Computed values

crystal; symmetry; functional; result
RbZn(SO₄)Cl; P2₁/c; r2SCAN; bulk modulus B 20 GPa
intermetallic YTi; Pbcm; r2SCAN; "nearest-neighbour spacing d(Ti–Ti) 2.82 Å; nearest-neighbour Y–Ti distance 3.04 Å"
intermetallic BaZnGa₂; R3̄m; r2SCAN; "nearest-neighbour Zn–Ga distance 2.62 Å; nearest-neighbour Ba–Ga distance 3.42 Å"
Sc₄ZnSnO (scandium zinc tin oxide); Cmcm; r2SCAN; "color coordinate L* 75; a* (CIELAB colour) -1; CIE b* 6; CIE 1976 a,b chroma 6"
BaHo₂ZnO₅ (barium holmium zinc oxide); Pnma; r2SCAN; "n(O 2p) per atom summed over filled states 5.1; occupied O 2p band centre relative to the VBM -2.13 eV"
Rb₃Nd₂BiSe₆ (rubidium neodymium bismuth selenide); C2/m; r²SCAN+rVV10; splitting of the top two valence bands 0.03 eV
La₃Ni₂Si₃ (lanthanum nickel silicide); Cmcm; r2SCAN; "Re εr at 633 nm wavelength 3.5; dielectric loss factor ε″ at 633 nm wavelength 16"
Li2FeIn(P2O7)2; P1; HSE06; computed VBM–CBM gap 4.25 eV
AgSnAsS4; Imma; r2SCAN; "nearest-neighbour Ag–S distance 2.48 Å; nearest-neighbour Sn–S distance 2.55 Å; nearest-neighbour As–S distance 2.60 Å"
La₆As₂P₃Te; C2/m; r²SCAN+rVV10; "shear modulus 44.1 GPa; Young modulus 110 GPa; Poisson's ratio σ 0.25; D_calc 5.71 g/cm3; bulk modulus of elasticity 73.7 GPa; universal anisotropy 0.96"
Hg₂CrPaO₆ (mercury chromium protactinium oxide); R3̄; r²SCAN+U; volume per atom 13.0 Å³ per atom
MgZr2; R-3m; r2SCAN; "imaginary part of the interband dielectric function at 0.5 eV 24; imaginary part of the interband dielectric function at 0.75 eV 50; imaginary part of the interband dielectric function at 1 eV 47; imaginary part of the interband dielectric function at 1.25 eV 39; imaginary part of the interband dielectric function at 1.5 eV 35; imaginary part of the interband dielectric function at 2 eV 24"
ordered ScMg₀.₅Zn₁.₅; P4/mmm; r2SCAN; "avg. Bader charge (Sc) 1.43 e; avg. Bader charge (Mg) 1.53 e; avg. Bader charge (Zn) -1.46 e"
Co (cobalt); P6/mmm; r2SCAN; "hyperbolic window width 0.00 eV; mean imaginary dielectric constant ε₂ due to interband transitions at wavelengths of 800 to 2500 nm 38"
La2MgSnO6; P21/c; r2SCAN; "effective mass of electrons along the crystallographic b axis 0.58 m₀; me* (3° from c*) 0.73 m₀; me* (3° from [100]) 0.84 m₀"
Ca₂PdPt₄Si₃ (calcium palladium platinum silicide); P4̄m2; r2SCAN; "Vzz(Ca) 1.89 ×10²¹ V/m²; asymmetry parameter of the electric field gradient at Ca 0.05; absolute value of the nuclear quadrupole coupling constant of calcium 1.86 MHz; highest ν_NQR(Ca) 0.399 MHz; Vzz(Pd) -3.10 ×10²¹ V/m²; asymmetry parameter of the electric field gradient at Pd 0.00"
C₁₀H₂₀ClNO₃; Cc; HSE06; computed VBM–CBM gap 6.72 eV
Ni₃PdN (nickel palladium nitride); Cmmm; r2SCAN; total magnetic moment per atom 0.19 μB per atom
Ca2Pd2Zn3; C2/m; r2SCAN; "imaginary part of the interband dielectric function at 3 eV 6.9; imaginary part of the interband dielectric function at 5 eV 3.9"
intermetallic CrNi₅Al₆; Cmmm; r2SCAN; "n(Cr 3d) per atom summed over filled states 5.2; normalized first moment of the occupied Cr 3d projected density of states about EF -2.54 eV; n(Ni 3d) per atom summed over filled states 9.0; normalized first moment of the occupied Ni 3d projected density of states about EF -2.48 eV; n(Al 3p) per atom summed over filled states 2.4; normalized first moment of the occupied Al 3p projected density of states about EF -4.51 eV"
Sc₃Te₂S₂; C2/m; r2SCAN; bulk modulus B 60 GPa
intermetallic SrY₃Ir₈; R3m; r2SCAN; "imaginary part of the interband dielectric function at 0.5 eV 70; imaginary part of the interband dielectric function at 0.75 eV 67; imaginary part of the interband dielectric function at 1 eV 58; imaginary part of the interband dielectric function at 1.25 eV 56; imaginary part of the interband dielectric function at 1.5 eV 53; imaginary part of the interband dielectric function at 2 eV 33"
Fr2KInBr6; Fm-3m; r²SCAN+rVV10; "computed lowest direct bandgap 3.08 eV; computed energy gap including spin-orbit interaction 2.98 eV; computed direct gap Eg,dir with spin-orbit coupling included 2.98 eV"
LiSr₂InBr₆ (lithium strontium indium bromide); R3; r²SCAN+rVV10 shifted to the HSE06 gap; "n⊥c (λ = 589 nm) 1.92; c-axis refractive index at 589 nm 1.91"